| Formula | Case | Functional | Remark | Result |
|---|---|---|---|---|
| (CH3)3CN(a) → CH3C(CH2)(CH3)N(a) + H(a) on the Si-terminated (112) face of the tetragonal polymorph of WSi2 | - | RPBE//rev-vdW-DF2 | - | E_TS − E_IS, with the adsorbed reactant as initial state 1.69 eV |
| reaction Ta((CH3)3CN)(N(CH3)2)3* → Ta(CH3C(CH2)(CH3)N)(N(CH3)2)3* + H* on Si-terminated TaSi2(10-12) | - | r2SCAN+rVV10//rev-vdW-DF2 | the same calculation in rev-vdW-DF2 missed its lab check | E_TS − E_IS, with the adsorbed reactant as initial state 1.43 eV; saddle-point energy with respect to the gaseous reactant -1.15 eV |
| the reaction SiOC(CH3)(CHC(CH3)(O))* → acac* + Si* on Si-terminated NiSi2(111) | acac: acetylacetonate | optB88-vdW//rev-vdW-DF2 | the same calculation in rev-vdW-DF2 missed its lab check | E_TS − E_IS, with the adsorbed reactant as initial state 1.03 eV |
| the reaction HCHO* → CH2* + O* on Si-terminated IrSi(011) (axes b < a < c) | - | RPBE//rev-vdW-DF2 | - | E_TS − E_IS, with the adsorbed reactant as initial state 1.20 eV; saddle-point energy with respect to the gaseous reactant 0.02 eV |
| Al(CH2CHCH2)I2(a) → AlI2(a) + CH2CHCH2(a), CoAl(110), Al/Co termination | - | RPBE//rev-vdW-DF2 | an adsorbate has partly split; close to its periodic image, so may depend on the cell's size; only an estimate, as no saddle converged | E_TS − E_IS, with the adsorbed reactant as initial state 0.49 eV |
| breakdown of Si(CH3)2(OH) already adsorbed on tungsten (110) into Si(CH3)(OH)* and CH3* | - | r2SCAN+rVV10//rev-vdW-DF2 | the same calculation in rev-vdW-DF2 missed its lab check | E_TS − E_IS, with the adsorbed reactant as initial state 0.58 eV |
| CH3C(O)CHC(CH2)O* ⟶ CH3C(O)CHCCH2* + O* at the Si-terminated (011) facet of PtSi (lattice constants b < a < c) | - | rev-vdW-DF2 | this method missed its lab check | E_TS − E_IS, with the adsorbed reactant as initial state 1.34 eV |
| the reaction CHCHCC* → C2H2* + C2* on Al/Ir-terminated IrAl(110) | - | optB88-vdW//rev-vdW-DF2 | the same calculation in rev-vdW-DF2 missed its lab check | E_TS − E_IS, with the adsorbed reactant as initial state 1.39 eV |
| Mo(CH2CCH2)(a) → Mo(a) + CH2CCH2(a) on the (321) face of molybdenum | - | r2SCAN+rVV10//rev-vdW-DF2 | the same calculation in rev-vdW-DF2 missed its lab check | E_TS − E_IS, with the adsorbed reactant as initial state 0.90 eV |
| dissociation of Mo(HCl)NCl4* into MoNCl4* and HCl* on Mo/N-terminated β-Mo2N(001) | - | rev-vdW-DF2 | this method missed its lab check; only an estimate, as no saddle converged | E_TS − E_IS, with the adsorbed reactant as initial state 0.24 eV |
| P2_ad → 2 P_ad on Ir(111) | - | r2SCAN+rVV10//rev-vdW-DF2 | the same calculation in rev-vdW-DF2 missed its lab check | E_TS − E_IS, with the adsorbed reactant as initial state 0.06 eV |
| dissociation step *CH3N(C)CH → *CH3NCH + *C on the (111) facet of Rh | - | r2SCAN+rVV10//rev-vdW-DF2 | the same calculation in rev-vdW-DF2 missed its lab check; the slab's lower magnetic state isn't used | E_TS − E_IS, with the adsorbed reactant as initial state 0.73 eV |
| breakup of surface-bound SiH2Cl into surface-bound SiH2 and Cl fragments on (021)-oriented, Si-terminated C49 TiSi2 (crystal axes chosen so that a < c < b) | - | rev-vdW-DF2 | this method missed its lab check | E_TS − E_IS, with the adsorbed reactant as initial state 0.57 eV |
| CH2NC* → CH2* + CN* on Ni-terminated δ-Ni2Si(100) (b < a < c) | - | r2SCAN+rVV10//rev-vdW-DF2 | the same calculation in rev-vdW-DF2 missed its lab check | E_TS − E_IS, with the adsorbed reactant as initial state 0.68 eV |
| breakdown of CH3CH(C)NCHCNCCH already adsorbed on nickel (111) into CH3CH(C)NCHCNC* and CH* | - | rev-vdW-DF2 | this method missed its lab check; the saddle has no imaginary mode on a rigid slab; the surface itself rearranges | E_TS − E_IS, with the adsorbed reactant as initial state 0.86 eV |
| CH2NH2(a) → CH2(a) + NH2(a), NiAl(110), Al/Ni termination | - | rev-vdW-DF2 | this method missed its lab check | E_TS − E_IS, with the adsorbed reactant as initial state 1.20 eV |
| reaction Ru(tmm)(CO)2* → Ru(tmm)(CO)* + CO* on Ru/Si-terminated CsCl-type RuSi(110) | tmm: trimethylenemethane | r2SCAN+rVV10//rev-vdW-DF2 | the same calculation in rev-vdW-DF2 missed its lab check | E_TS − E_IS, with the adsorbed reactant as initial state 0.40 eV |
| the reaction CH3C(CH)(CH3)N* → CH3C(CH)CH3* + N* on Si-terminated hexagonal MoSi2(10-11) | - | RPBE//rev-vdW-DF2 | - | E_TS − E_IS, with the adsorbed reactant as initial state 0.78 eV |
| CH2C* dissociation to CHC* + H* on Si-terminated RhSi(011), a MnP-type structure indexed with b < a < c | - | rev-vdW-DF2 | this method missed its lab check | E_TS − E_IS, with the adsorbed reactant as initial state 1.13 eV |
| dissociation of CH2CH* into CH2C* and H* on the Si-terminated TiSi(210) surface (lattice parameters b < c < a) | - | rev-vdW-DF2 | this method missed its lab check | E_TS − E_IS, with the adsorbed reactant as initial state 0.85 eV |
| the reaction NH3* → NH2* + H* on Ru(0001) precovered with 1.3 (EtCp) per nm² | 1.59 nm² cell | r2SCAN+rVV10//rev-vdW-DF2 | the same calculation in rev-vdW-DF2 missed its lab check on clean surfaces' barriers | E_TS − E_IS, with the adsorbed reactant as initial state 1.31 eV; reverse reaction barrier with respect to separately adsorbed products 1.57 eV |
| reaction Mo(CH3NCH2)(N(CH3)2)* → Mo(N(CH3)2)* + CH3NCH2* on Si-terminated Mo3Si(110) | - | RPBE//rev-vdW-DF2 | - | E_TS − E_IS, with the adsorbed reactant as initial state 0.97 eV |
| step Al(N(CH3)3)* → Al* + N(CH3)3* on the (111) face of Al3Sc, Al/Sc-terminated | - | optB88-vdW//rev-vdW-DF2 | the same calculation in rev-vdW-DF2 missed its lab check | E_TS − E_IS, with the adsorbed reactant as initial state 0.60 eV |
| splitting of chemisorbed SiH2N(CH3)2 into adsorbed SiHN(CH3)2 and a hydrogen adatom on Si-terminated Mo5Si3(110) | - | optB88-vdW//rev-vdW-DF2 | the same calculation in rev-vdW-DF2 missed its lab check; the barrier may be too low, as DFT didn't follow the whole path | E_TS − E_IS, with the adsorbed reactant as initial state 0.74 eV |